Computed values

HSE06 on r²SCAN+rVV10 geometries gives a free-standing brookite TiO<sub>2</sub>(100) slab with 6 cation layers (orientation given for a 9.2 × 5.4 × 5.1 Å bulk cell, each surface carrying 3 adsorbed H<sub>2</sub>O per 28 Å²) (remark: not checked against measurements; some molecules are loosely bound and turn easily; sensitive to the arrangement of H) an absolute value of the vacuum-level discontinuity across the film of 0.03 eV and a change in ionization potential relative to the bare film (from the bulk VBM, averaged over both surfaces) of -1.17 eV.